First-principles data

At the r2SCAN+SOC level, a (101) slab of Hf$_2$Ti$_4$In$_2$C [I4/mmm] (film thickness 19.6 Å) shows a density of states within about 0.2 eV of the Fermi level of 0.912 states/eV per atom.

At the PBEsol+DMFT level, a neutral Cr vacancy in CrRh$_2$Sn [I4/mmm] (32-site supercell) shows a largest lasting moment of a d shell in the paramagnet of 3.472 μB and a largest instantaneous moment of a d shell of 3.716 μB.

At the r2SCAN meta-GGA level, a (010) slab of ordered In$_{0.2}$Al$_{0.8}$As$_{0.4}$Sb$_{0.6}$ [Cm] (film thickness 8.5 Å) shows an ionization energy of 5.2 eV.

According to HSE06 hybrid DFT, a (010) slab of NaO [Immm] (film thickness 4.8 Å) has a theoretical band gap of 3.0 eV.